Computed values

According to r2SCAN+rVV10, zb-GaN:Sc with Sc on 33.3% of cation sites (0 GPa, Ga32Sc16N48 quasirandom supercell, single configuration) has an average Bader charge of Ga of 1.62 e, an average Bader charge of Sc of 1.88 e and an average Bader charge of N of -1.71 e.
At the r2SCAN+rVV10 level, monoclinic (P21/c) Hf0.5Zr0.5O2 with Ga on 6.25% of the cation sites and compensating vacancies on 1.56% of the O sites (clamped to the polar phase's (111) plane at -1% biaxial strain, in its own lowest orientation, one quasi-random Hf15Zr15Ga2O63 cell) (remark: the monoclinic phase is strongly distorted) shows an average Bader charge of Ga of 1.99 e, an average Bader charge of Hf of 2.73 e, an average Bader charge of Zr of 2.69 e and an average Bader charge of O of -1.35 e.
At the r2SCAN+rVV10 level, wurtzite GaN doped with 25% Fe on the cation sites (0 GPa, Ga36Fe12N48 quasirandom supercell, single configuration) (remark: an electronic state is unsure) shows an average Bader charge of Ga of 1.67 e, an average Bader charge of Fe of 1.55 e and an average Bader charge of N of -1.64 e.
According to r2SCAN+rVV10, layered hexagonal Ga0.75Sc0.25N alloyed with Gd (4.17% of the cation sublattice), flat layers imposed (0 GPa, Ga34Sc12Gd2N48 quasirandom supercell, single configuration) has an average Bader charge of Ga of 1.67 e, an average Bader charge of Sc of 1.90 e, an average Bader charge of Gd of 1.90 e and an average Bader charge of N of -1.73 e.
According to r2SCAN+rVV10, Mg/Hf co-substituted wurtzite GaN with cation-site fractions of 16.7% Mg and 16.7% Hf ((0001) film, -2% biaxial strain, one Ga32Mg8Hf8N48 SQS) has an average Bader charge of Ga of 1.65 e, an average Bader charge of Mg of 1.69 e, an average Bader charge of Hf of 2.31 e and an average Bader charge of N of -1.77 e.
According to r2SCAN+rVV10, tetragonal Hf0.5Zr0.5O2:Ga,Ta (P42/nmc, 3.12% Ga and 3.12% Ta relative to all cations) (0 GPa, Hf15Zr15GaTaO64 quasirandom supercell, single configuration) has an average Bader charge of Ga of 1.99 e, an average Bader charge of Hf of 2.74 e, an average Bader charge of Zr of 2.70 e, an average Bader charge of Ta of 3.04 e and an average Bader charge of O of -1.35 e.
According to r2SCAN+rVV10, wurtzite GaN doped with 4.17% B on the cation sites (0 GPa, Ga46B2N48 quasirandom supercell, single configuration) has an average Bader charge of Ga of 1.67 e, an average Bader charge of B of 2.20 e and an average Bader charge of N of -1.69 e.
At the r2SCAN+rVV10 level, Zn/Si co-substituted wurtzite GaN with cation-site fractions of 25% Zn and 25% Si (0 GPa, Ga24Zn12Si12N48 quasirandom supercell, single configuration) shows an average Bader charge of Ga of 1.68 e, an average Bader charge of Zn of 1.13 e, an average Bader charge of Si of 3.14 e and an average Bader charge of N of -1.91 e.
At the r2SCAN+rVV10 level, wurtzite GaN with Sr on 8.33% of the cation sites and Sn on 8.33% of the cation sites (stress-free, one quasi-random Ga40Sr4Sn4N48 cell) shows an average Bader charge of Ga of 1.64 e, an average Bader charge of Sr of 1.45 e, an average Bader charge of Sn of 2.04 e and an average Bader charge of N of -1.66 e.
At the r2SCAN+rVV10 level, Hf0.5Zr0.5O2 in the tetragonal P42/nmc structure with Ga replacing 12.5% of the cations, charge-balanced by vacancies on 3.12% of the O sites (on a (111) polar-phase template at 0% epitaxial strain, in its own energetically favored orientation, one Hf14Zr14Ga4O62 quasirandom configuration) (remark: the tetragonal cell is distorted, and is tetragonal only on average) shows an average Bader charge of Ga of 1.98 e, an average Bader charge of Hf of 2.73 e, an average Bader charge of Zr of 2.69 e and an average Bader charge of O of -1.35 e.
According to r2SCAN+rVV10, zb-GaN:Sb with Sb on 4.17% of cation sites (0 GPa, Ga46Sb2N48 quasirandom supercell, single configuration) has an average Bader charge of Ga of 1.65 e, an average Bader charge of Sb of 1.58 e and an average Bader charge of N of -1.64 e.
At the r2SCAN+rVV10 level, GaN:Si with compensating cation vacancies, layered hexagonal with the layers fixed flat, cation-site fractions 6.25% Si and 2.08% vacant (0 GPa, Ga44Si3N48 quasirandom supercell, single configuration) shows an average Bader charge of Ga of 1.71 e, an average Bader charge of Si of 3.14 e and an average Bader charge of N of -1.76 e.
According to r2SCAN+rVV10, wurtzite Ga0.75Sc0.25N doped with 8.33% B on the cation sites (0 GPa, Ga32Sc12B4N48 quasirandom supercell, single configuration) has an average Bader charge of Ga of 1.65 e, an average Bader charge of B of 2.25 e, an average Bader charge of Sc of 1.89 e and an average Bader charge of N of -1.76 e.
At the r2SCAN+rVV10 level, Ca/Ta co-substituted wurtzite GaN with cation-site fractions of 33.3% Ca and 16.7% Ta (0 GPa, Ga24Ca16Ta8N48 quasirandom supercell, single configuration) shows an average Bader charge of Ga of 1.60 e, an average Bader charge of Ta of 2.46 e, an average Bader charge of Ca of 1.45 e and an average Bader charge of N of -1.69 e.
At the r2SCAN+rVV10 level, zinc blende GaN with Er on 25% of the cation sites (stress-free, one quasi-random Ga36Er12N48 cell) shows an average Bader charge of Ga of 1.61 e, an average Bader charge of Er of 1.90 e and an average Bader charge of N of -1.68 e.
At the r2SCAN meta-GGA level, amorphous GaZnO_x with Ga/Zn = 1/5 (atomic ratio) (remark: a learned potential made the glass) shows an average Bader charge of Ga of 1.92 e, an average Bader charge of Zn of 1.29 e and an average Bader charge of O of -1.29 e.
According to r2SCAN+rVV10, layered hexagonal (held flat) GaN with Lu on 16.7% of the cation sites (clamped to the wurtzite phase's (0001) plane at -2% biaxial strain, one quasi-random Ga40Lu8N48 cell) has an average Bader charge of Ga of 1.64 e, an average Bader charge of Lu of 1.97 e and an average Bader charge of N of -1.70 e.
According to r2SCAN+rVV10, wurtzite GaN with Ca on 8.33% of the cation sites and Ti on 8.33% of the cation sites ((0001) film at -2% biaxial strain, one quasi-random Ga40Ca4Ti4N48 cell) has an average Bader charge of Ga of 1.66 e, an average Bader charge of Ca of 1.44 e, an average Bader charge of Ti of 2.04 e and an average Bader charge of N of -1.67 e.
According to r2SCAN+rVV10, polar orthorhombic Hf0.5Zr0.5O2 (space group Pca2_1) with 6.25% of the cations replaced by Ga and 6.25% by Ta (0 GPa, Hf14Zr14Ga2Ta2O64 quasirandom supercell, single configuration) has an average Bader charge of Ga of 2.02 e, an average Bader charge of Hf of 2.73 e, an average Bader charge of Zr of 2.69 e, an average Bader charge of Ta of 3.04 e and an average Bader charge of O of -1.34 e.
At the r2SCAN+rVV10 level, Mg/Nb co-substituted wurtzite GaN with cation-site fractions of 4.17% Mg and 2.08% Nb (0 GPa, Ga45Mg2NbN48 quasirandom supercell, single configuration) shows an average Bader charge of Ga of 1.66 e, an average Bader charge of Mg of 1.70 e, an average Bader charge of Nb of 2.38 e and an average Bader charge of N of -1.68 e.
According to r2SCAN+rVV10, layered hexagonal (held flat) GaN with La on 16.7% of the cation sites (clamped to the wurtzite phase's (0001) plane at -1% biaxial strain, one quasi-random Ga40La8N48 cell) has an average Bader charge of Ga of 1.61 e, an average Bader charge of La of 1.87 e and an average Bader charge of N of -1.66 e.
According to r2SCAN+rVV10, halite-structured GaN with a cation-site Zn occupancy of 12.5% and compensating nitrogen vacancies making up 4.17% of the N sublattice (0 GPa, Ga42Zn6N46 quasirandom supercell, single configuration) has an average Bader charge of Ga of 1.72 e, an average Bader charge of Zn of 1.20 e and an average Bader charge of N of -1.73 e.
According to r2SCAN+rVV10, monoclinic Hf0.5Zr0.5O2 (P21/c) alloyed with Ga and Ta at 12.5% and 12.5% of the metal sites, respectively (0 GPa, Hf12Zr12Ga4Ta4O64 quasirandom supercell, single configuration) has an average Bader charge of Ga of 2.02 e, an average Bader charge of Hf of 2.72 e, an average Bader charge of Zr of 2.68 e, an average Bader charge of Ta of 3.03 e and an average Bader charge of O of -1.33 e.
According to r2SCAN+rVV10, layered hexagonal GaN alloyed with Dy (16.7% of the cation sublattice), flat layers imposed (0 GPa, Ga40Dy8N48 quasirandom supercell, single configuration) has an average Bader charge of Ga of 1.66 e, an average Bader charge of Dy of 1.91 e and an average Bader charge of N of -1.70 e.